r2SCAN ΔSCF on r2SCAN+rVV10 geometries predicts that a C atom (in C16H40N4Ta, which has no bond to the surface; bonded to 3 H and C; one of 9 alike) of reacted Ta(NtBu)(NEt2)3 (turned into C16H40N4Ta (with H from the slab, with no bond to the surface)) on (0001) surface of ruthenium with every fcc hollow occupied by one hydrogen atom (coverage 0.63 per nm²) (remark: not checked against measurements; other products may be lower) has an initial-state part of the C 1s shift (relative to C bonded to 3 H and C in gaseous Ta(NtBu)(NEt2)3, a mean over 9 such atoms, after adding the adsorbate-free surface's work function) of 1.94 eV.
RPBE//r2SCAN+rVV10 gives the removal of one surface atom as SiF4(g) on α-quartz SiO2(10-10) with 7.6 vicinal silanols per nm², after replacing 5.3 OH per nm² by F (1.31 nm² cell) (remark: not checked against measurements; an upper bound) an E<sub>removal</sub> (easiest site found, any ligands from the surface) of 3.63 eV.
r2SCAN meta-GGA gives Ga migration by the vacancy mechanism in NbSi2 [P6222] (on Si's site, paired with a vacancy of Si) (remark: not checked against measurements; activation energies built on it missed their lab check) a migration barrier within the (001) plane of 0.74 eV, an upper bound on the 3D migration barrier of 0.91 eV and a highest transition-state energy among the impurity hops, referenced to the ground-state impurity–vacancy complex of 0.61 eV.
DD-r2SCAN gives a vacancy of F in CaF2 [Fm-3m] (net spin 0 μB at charge +1 and 1 μB at charge 0) (remark: such values missed their lab check) a PL FWHM (0 K, hole capture, initial charge 0) of 0.65 eV.
CCSD(T)//ωB97X-D3(BJ) predicts that dissociative electron capture by gaseous Ni(CO)<sub>3</sub>(NH<sub>3</sub>) to form the Ni(CO)<sub>3</sub>⁻ anion and neutral NH<sub>3</sub> (remark: not checked against measurements; some of this molecule's thresholds have a large triples correction) has an E<sub>th</sub> (thermochemical, 0 K) of -0.26 eV.
r2SCAN+rVV10//rev-vdW-DF2 predicts that the reaction Ir(hfac)(CO)2(g) + 5/2 H2(g) → Ir(s) + 2 CF3CHO(g) + 2 CO(g) + CH4(g) (hfac: hexafluoroacetylacetonate) (remark: this method missed its lab check, putting depositions too far uphill) has an E<sub>elec</sub>(products) − E<sub>elec</sub>(reactants) of 0.97 eV, a ΔG<sub>rxn</sub> (200 °C, each gas at 1 bar) of -0.47 eV, a ΔG<sub>rxn</sub> (300 °C, each gas at 1 bar) of -0.80 eV and a ΔG<sub>rxn</sub> (400 °C, each gas at 1 bar) of -1.12 eV.
r2SCAN ΔSCF on HSE06 geometries predicts that an N atom (bonded to 1 Si at 1.76 Å and 3 Ga at 1.98 to 2.04 Å; bonded to the added Si; 1.4 Å into the GaN from the interface at the Ga face (0001) of GaN) at a Ga dangling bond (backed by three N) with Si in place of the Ga (charge +1; spin moment 1 μB; 0.9 Å into the GaN from the interface at the Ga face (0001) of GaN) in a stack of SiO2 on the polar faces of GaN (remark: atoms' shifts narrowly missed their lab check; one small model of the interface; the mean of any spin-split line) has a N 1s core-level shift relative to the same atom in the defect-free structure of 1.02 eV.
HSE06 hybrid DFT predicts that Be incorporated on the Al sublattice paired with Be incorporated on the Al sublattice (Be<sub>Al</sub>–Be<sub>Al</sub>) in AlAs (in its lowest form at each charge) (remark: not checked against measurements) has a minimum principal component of the elastic dipole tensor for q = 0 (positive = expansive) of -14.0 eV, a middle principal value of the elastic dipole tensor P<sub>ij</sub> at q = 0 (positive = expands the crystal) of -4.6 eV and a largest eigenvalue of the defect force-dipole tensor at charge 0 (positive when the defect expands the lattice) of 0.1 eV.
optB86b-vdW on r2SCAN geometries gives Pt incorporated on the Nb sublattice (Pt<sub>Nb</sub>) in NbC [#225] (rich limits set by the pure elements or spontaneous vacancies, ignoring other compounds) (remark: not checked against measurements) a Pt impurity formation energy in the Nb-rich limit, referenced to bulk Pt of 3.82 eV and a Pt impurity formation energy in the C-rich limit, referenced to bulk Pt of 3.69 eV.
r2SCAN molecular dynamics predicts that one impact of a neutral 50 eV Ar atom on bare W(110) (incident at 30° from the normal, on a line that passes 0.55 Å from W at the top and 0.63 Å from W 2.1 Å below the top, slab at 0 K, depths below the host's highest atom, negative above it) (remark: one trajectory, not a mean) has a projectile KE after 24.4 fs of 11.46 eV, a projectile KE after 30.1 fs of 24.16 eV, a projectile KE after 41.4 fs of 29.15 eV, a projectile KE after 52.2 fs of 29.84 eV, a projectile KE after 57.7 fs of 29.91 eV and a projectile KE after 68.5 fs of 29.93 eV.
r2SCAN on HSE06 geometries gives Mg on Hf's site next to Y on Hf's site in monoclinic HfO2 [P21/c] (charge 0, spin 1/2, about C1 symmetry, nucleus: Hf with 7 O at 2.09 to 2.26 Å, 3.1 Å from the atom with the most spin) a spin-up minus spin-down electron count in the atom's Voronoi cell of -0.006 electrons.
DD-PBE0 on HSE06 geometries gives C incorporated on the Al sublattice paired with Cl incorporated on the O sublattice (C<sub>Al</sub>–Cl<sub>O</sub>) in α-Al<sub>2</sub>O<sub>3</sub> (charge +1, spin 1/2, about C1 symmetry, nucleus: Cl with 3 Al at 2.13 to 2.27 Å and 1 C at 2.39 Å, part of the defect, 2.39 Å from the atom with the most spin) (remark: the sign means little, as η is near 1) a ³⁵Cl nuclear quadrupole coupling constant e²qQ/h of 11.1 MHz.
HSE06 hybrid DFT predicts that a vacancy on the Sr sublattice (V<sub>Sr</sub>) in tetragonal SrTiO<sub>3</sub> [#140] (net spin 1 μB at charge -1 and 0 μB at charge -2) (remark: one charge is never the lowest (negative U); depends on the cell's size; may include a distortion of the host itself; from an extrapolated curve; such barriers missed their lab check, and real ones can be far lower) has a Marcus electron-capture barrier, q = -1 of 0.66 eV, a classical hole capture barrier at charge -2 from the configuration coordinate diagram of 0.19 eV and a Marcus barrier for hole capture in charge state -2 of 0.19 eV.
optB88-vdW on rev-vdW-DF2 geometries predicts that an ordered monolayer of the aminosilane C8H21NSi (O-H* + R-SiMe2(NMe2) → O-SiMe2R* + HNMe2, R = butyl) on hydroxylated rutile SnO2(110), with 4.7 terminal OH and 4.7 bridging OH per nm² (3.11 molecules per nm², 2 per cell) (remark: not checked against measurements; sensitive to the slab's thickness) has an average reaction energy per adsorbate (uncoated surface and gas as reference, negative = favourable) of -0.79 eV.
r2SCAN+rVV10 predicts that a shorted capacitor of polar (Pca21) Hf0.5Zr0.5O2 (001) between O-ended RuO2(100) electrodes (8 cation planes thick, ordered alloy, rutile RuO2 strained to fit the film, abrupt single-domain model, polarization counted from cubic fluorite, with 1/2 O added for each outermost cation at its top interface, polarized away from the top interface, at the interface that the polarization points away from) (remark: not checked against measurements; the film became distorted at an interface; the film reconstructed here) has an areal number density of film Zr to electrode O contacts of 3.8 per nm², a min. contact length (film Zr to electrode O) of 2.12 Å, an avg. contact length, film Zr to electrode O of 2.43 Å, an areal number density of film Hf to electrode O contacts of 2.5 per nm², a min. contact length (film Hf to electrode O) of 2.17 Å and an avg. contact length, film Hf to electrode O of 2.24 Å.
LAK ΔSCF on r2SCAN geometries predicts that a Zn atom (neighbours O at 1.92, 1.95 and 2.16 Å; H at 1.58 Å; nearest metal Ga at 2.84 Å; 1.58 Å from the defect) at an O vacancy holding one H (charge -1; as H on metal; the missing O was bonded to 2 Ga and 1 Zn; nearest metals Ga at 1.5 Å, Ga at 1.5 Å, Zn at 2.0 Å, Zn at 3.8 Å and In at 3.8 Å) in amorphous InGaZnO<sub>4</sub> (remark: not checked against measurements; a learned potential made the glass; metals trap two of the electrons, and in HSE06 such forms are almost never as stable as charge +1; without the cell's charged background, about 0.2 eV higher per unit of positive charge) has a Zn 2p binding energy relative to the average for zinc in the defect-free film of 0.08 eV.
DD-r2SCAN predicts that Fe on Ga's site next to Sn on Ga's site in beta-Ga2O3 [C2/m] (in its lowest form at each charge) (remark: not checked against measurements) has a (+1/0) donor level above the valence band of 4.20 eV, a pressure coefficient of the energy separation from the VBM up to the (+1/0) level of 16 meV/GPa and a pressure coefficient of the depth of the (+1/0) charge transition level below the conduction band edge of 28 meV/GPa.
r2SCAN meta-GGA predicts that Ti incorporated on the Si sublattice paired with a vacancy on the C sublattice (Ti<sub>Si</sub>–V<sub>C</sub>) in 4H-SiC (4H polytype, charge -2, on the C site with 4 Si at 1.88 to 1.90 Å and the Si site with 4 C at 1.88 to 1.89 Å, atom: Si with 3 C at 1.92 to 1.96 Å and 1 Ti at 2.64 Å, 1.8 Å from the defect) has a net Bader charge on Si in the ground state of 1.65 e and a Δq<sub>Bader</sub>(Si) relative to the pristine bulk of -1.09 e.
B3LYP-D4/C-PCM gives the wet-etch step in which HF in water breaks the Ga-As bond of the GaAs cluster model Ga(OH)<sub>2</sub>(H<sub>2</sub>O)-AsH<sub>2</sub> (no further explicit waters, etchant at 1 mol/L, a path on which the metal first binds the new group) (remark: this method missed its lab check; the metal has fewer neighbors than in many solids, so may react far more easily than its film; the metal may hold too few waters; ωB97M-V's barriers on metals are below measured ones) a ΔG at 25 °C from the lower to the upper of the two points defining the ωB97M-V barrier of 81.0 kJ/mol.
optB88-vdW//rev-vdW-DF2 gives Al(CH3CH(CH2)CH3)(hfac) adsorbed on Al/Cu-terminated θ-CuAl2(101) (hfac: hexafluoroacetylacetonate) (remark: the same calculation in rev-vdW-DF2 missed its lab check) a formation energy with Al(s), CH<sub>4</sub>(g), H<sub>2</sub>O(g), HF(g) and H<sub>2</sub>(g) as reference species of 7.88 eV.
binary-encounter-Bethe (BEB) theory on G0W0 levels//ωB97X-D3(BJ) predicts that gaseous NHiPr (name: isopropylaminyl radical) (remark: not checked against measurements) has a total electron ionization cross section at 100 eV of 10.7 Å², a total electron ionization cross section at 200 eV of 8.53 Å², a total electron ionization cross section at 500 eV of 5.01 Å² and a total electron ionization cross section at 1000 eV of 3.03 Å².
r2SCAN+rVV10 gives a freestanding (001)-oriented ZrO<sub>2</sub> thin film 6 cation layers thick, cut from the ferroelectric orthorhombic Pca2_1 phase (polar axis c, 1×2 cell, with 2 × (OH⁻ added on the positive face and H⁺ added on the negative face), doped with 2 Y for Zr and 1 O vacancy per 53 Å² cell, dopants in the middle layers) (remark: not checked against measurements; the doped film is only metastable) an average effective coordination number (ECN) of yttrium atoms of 5.8, an average Y bond length of 2.248 Å, an average Bader charge of Y of 2.23 e, a closest Y···Y contact distance of 3.44 Å, a separation of the closest Y–V_O pair of 1.96 Å and an average bond vector change in regions remote from the dopants of 0.14 Å.
RPBE on r2SCAN geometries predicts that Au incorporated on the Sc sublattice (Au<sub>Sc</sub>) in ScAl [#221] (remark: not checked against measurements) has a dissolution energy of Au with elemental bulk Au and Sc as reference states of 0.24 eV.
HSE06 hybrid DFT gives W incorporated on the Al sublattice (W<sub>Al</sub>) in AlN (net spin 0 μB at charge +3 and 1 μB at charge +2) (remark: such values missed their lab check) a full width at half maximum of the emission band at 0 K for electron capture at charge +3 of 0.52 eV and a PL FWHM (0 K, hole capture, initial charge +2) of 0.53 eV.